First-principles data

1. Pt<sub>2</sub>Rh<sub>2</sub>Ti<sub>3</sub> [C2/m, no. 12]: hybrid DFT (HSE06) theoretical band gap 0.00 eV
2. ZnPS<sub>3</sub> [R-3, no. 148], two-dimensional (2D) nanosheet, 4-layer: rVV10 electron affinity 4.47 eV
3. HfZrVS6 [R3], sheet, 1 layer: rVV10 work function 6.08 eV
4. Sn<sub>2</sub>RhLa [R-3m, no. 166], cobalt-on-rhodium substitution (CoRh), substituted fraction x = 1/8: SevenNet-l3i5 (machine-learned potential) substitution energy 1.11 eV
5. HfY<sub>2</sub>CaP<sub>4</sub> [P2/m, no. 10], scandium-on-hafnium substitution (ScHf), substituted fraction x = 1/4: DFT (r2SCAN) substitution energy 0.01 eV
6. ordered Hf<sub>0.5</sub>Zr<sub>0.25</sub>Ti<sub>0.25</sub>Se<sub>2</sub> [P3m1, no. 156], neutral fluorine interstitial (F<sub>i</sub>), supercell of 36 atoms: HSE06+D3(BJ) theoretical widest gap near the Fermi level 0.581 eV, theoretical gap between filled and empty levels 0.000 eV
7. ordered TaPtSi<sub>0.25</sub>Ge<sub>0.75</sub> [Cm, no. 8]: DFT (PBEsol) energy of formation -0.45 eV per atom
8. RuN<sub>2</sub> (ruthenium dinitride) [Pnnm, no. 58], (001) slab, film thickness 4.0 Å: DFT (PBEsol) surface energy 1.89 J/m²
9. (100) Ag<sub>2</sub>MgSiS<sub>4</sub> surface [I-42m, no. 121], film thickness 5.5 Å: DFT (PBEsol) theoretical band gap 2.36 eV
10. (100) AgKSe surface [P4/nmm, no. 129], film thickness 4.4 Å: r2SCAN+D3(BJ)-ATM electron affinity 1.76 eV
11. MnCoPd2Ni6 [C2]: DFT (r2SCAN) net moment 1.06 μB per atom
12. BiOsBa<sub>2</sub>O<sub>6</sub> [R-3, no. 148], chlorine-on-oxygen substitution (ClO), substituted fraction x = 1/18: hybrid DFT (HSE06) (remark: not the ground state) lattice constant a 6.071 Å, lattice constant c 15.00 Å, mean distance from the doped site to its nearest neighbour 2.348 Å, change in volume per atom 4.136 %
13. intermetallic Nb2Ir2GaBi [#43], Pd_Ir center, 1-in-8 replacement: DFT (r2SCAN) lattice constant a 8.742 Å, lattice constant b 8.743 Å, lattice constant c 12.30 Å, mean distance from the doped site to its 8 nearest neighbours 2.692 Å, change in volume per atom 0.214 %
14. Sn<sub>3</sub>ZnPd<sub>4</sub>La<sub>4</sub> [Pm, no. 6]: DFT (r2SCAN) energy of formation -0.91 eV per atom
15. ZnAgCuPt<sub>6</sub> [Fmm2, no. 42]: DFT (PBEsol) volume 14.6 Å³ per atom
16. Te2SeSO8 [Cm]: DFT (r2SCAN) onset of strong absorption (10 per μm) 3.665 eV, reflectance at 589 nm 14.27 %, refractive index at 589 nm 2.214, extinction coefficient at 589 nm 0.000, refractive index at 193 nm 1.828, extinction coefficient at 193 nm 1.000